[DFT (r2SCAN)] HfCo2Zn [Fm-3m]: critical temperature for antiferromagnetic order = 433 K, T_MFA = 543 K, Curie–Weiss θ = -495 K, bandwidth of the spin-wave dispersion = 612 meV, maximum magnon velocity v_max = 190 km/s
[r²SCAN+rVV10] C₁₁H₉N₃O₂ [P2₁]: electron effective mass along the a axis = 6.2 m₀
[DFT (r2SCAN)] Al₆NiFe₅ [Cmmm]: net magnetization = 0.24 μB per atom
[r²SCAN+rVV10] C₅H₄NO₃PSn [P2₁/c]: avg. Bader vol. (N) = 13.8 Å3, avg. Bader vol. (H) = 6.6 Å3, avg. Bader vol. (Sn) = 26.1 Å3, avg. Bader vol. (C) = 11.1 Å3, avg. Bader vol. (P) = 3.3 Å3, avg. Bader vol. (O) = 16.3 Å3
[DFT (r2SCAN)] Si₅O₂₅P₆ [R-3]: main component Vzz of the EFG tensor at P = 3.14 ×10²¹ V/m², η of the EFG at P = 0.63
[DFT (r2SCAN)] Al₂Pd₅U [I4/mmm]: net magnetization = 0.32 μB per atom
[DFT (r2SCAN)] Al₇Ag₂Y₂Ca [R-3m]: theoretical band-gap energy = 0.00 eV
[DFT (r2SCAN)] Al₂Ti₄CN [P-3m1]: number of 3d electrons per titanium atom in filled states = 2.8, occupied Ti 3d band center relative to the Fermi level = -2.33 eV, number of 3p electrons per aluminum atom in filled states = 2.4, occupied Al 3p band center relative to the Fermi level = -2.73 eV, number of 2p electrons per carbon atom in filled states = 3.3, occupied C 2p band center relative to the Fermi level = -3.44 eV